When Ru at the Σ5 (001) twist grain boundary in fcc Rh (solute at the most compressed Rh site of the GB, 1 atom per 0.72 nm²) is calculated with r²SCAN (remark: this method missed its lab check), the segregation energy from substitutional solution in bulk rhodium (negative when the solute is bound) is 0.00 eV.

When Ti at the coincidence interface of Rh(111) with Ti-terminated TiN(111) (substituting on the most compressed Rh site, one solute atom per 1.00 nm², matched at 16:13 surface cells, rotated by 13.9°, TiN strained by -0.4% and -0.4%) is calculated with r²SCAN (remark: not checked against measurements; an idealized interface, with no sites tried inside the TiN), the segregation energy from substitutional solution in bulk rhodium (negative when the solute is bound) is 0.29 eV.

We ran r²SCAN on S at the coincidence interface of Rh(111) with Al-terminated α-Al2O3(0001) (substituting on the most compressed Rh site, one solute atom per 0.75 nm², matched at 3:1 surface cells, rotated by 30°, Al2O3 strained by -2.2% and -2.2%) (remark: not checked against measurements; an idealized interface, with no sites tried inside the Al2O3; the cell's two interfaces act on each other across the thin layer; the host has moments that may be an artifact) and found that its segregation energy from substitutional solution in bulk rhodium (negative when the solute is bound) is -1.15 eV.

When Mn segregant at the coincidence interface between Rh(111) and β-Si3N4(0001) (areal solute density 1/1.56 nm⁻², commensurate 25:3 surface cells, θ = 30°, ε(Si3N4) = 2%, 2%) is calculated with RPBE (remark: not checked against measurements; an idealized interface, with no sites tried inside the Si3N4), the E_seg at the most favorable segregation site, relative to a substitutional site in bulk Rh (negative if bound) is -0.25 eV.

When Cl at the Rh(111)/Ti(0001) coincidence interface (in place of rhodium at 1.0 Å from the interface, solute coverage of one atom per 1.00 nm², 16 surface cells matched to 13, twisted by 13.9°, titanium under 1.6% and 1.6% strain) is calculated with r²SCAN (remark: not checked against measurements; an idealized interface, with no sites tried inside the Ti; a lower, rearranged form isn't counted), the segregation energy from substitutional solution in bulk rhodium (negative when the solute is bound) is -0.68 eV.

When Ta at the Rh/SiO2 coincidence phase boundary, (111) plane of Rh against the O-terminated (0001) plane of α-quartz SiO2 (areal solute density 1/0.81 nm⁻², commensurate 13:4 surface cells, θ = 13.9°, ε(SiO2) = -1.5%, -1.5%) is calculated with GGA-PBEsol (remark: not checked against measurements; an idealized interface, with no sites tried inside the SiO2), the E_seg at the most favorable segregation site, relative to a substitutional site in bulk Rh (negative if bound) is -1.80 eV.

We ran r²SCAN on W at the coincidence interface of Rh(111) with Si-terminated 3C-SiC(111) (one solute atom per 0.75 nm², matched at 4:3 surface cells, rotated by 30°, SiC strained by 0.7% and 0.7%) (remark: not checked against measurements; an idealized interface, with no sites tried inside the SiC) and found that its E_seg at the most favorable segregation site, relative to a substitutional site in bulk Rh (negative if bound) is -0.07 eV.